ωB97M-V/SMD//B3LYP-D4 predicts that the Si–H hydrolysis step for Si(SiH₃)₂F-H in water, facilitated by NH₃ (silicon cluster model) (3 additional explicit water molecules, 1 M etchant, associative mechanism) (remark: this method missed its lab check) has an electronic energy of the pre-reaction complex with respect to the separated reactants of -39.7 kJ mol⁻¹, an electronic energy of TS1 (Si–O bond formation and H transfer) relative to the separated reactants of -29.6 kJ mol⁻¹, an electronic energy ΔE of the addition intermediate referenced to the free reactants of -53.5 kJ mol⁻¹, an electronic energy change from the separated reactants to the second transition state, in which the Si–H bond is cleaved and H is transferred of 0.4 kJ mol⁻¹ and a relative electronic energy of the product complex (separated reactants set to zero) of -97.0 kJ mol⁻¹.

ωB97M-V/SMD//B3LYP-D4 gives the aqueous cleavage of the Si-Cl bond of Si(SiH3)3-Cl (a cluster model of silicon after a halogen's etch) by HF (4 further explicit waters, etchant at 1 mol/L, associative path) (remark: this method missed its lab check) an electronic energy of the pre-reaction complex with respect to the separated reactants of -30.1 kJ mol⁻¹, an electronic energy of TS1 (Si–F bond formation and H transfer) relative to the separated reactants of -26.8 kJ mol⁻¹, an electronic energy ΔE of the addition intermediate referenced to the free reactants of -58.4 kJ mol⁻¹, an electronic energy of TS2 (Si-Cl bond cleavage) relative to the separated reactants of -42.0 kJ mol⁻¹ and a relative electronic energy of the product complex (separated reactants set to zero) of -76.7 kJ mol⁻¹.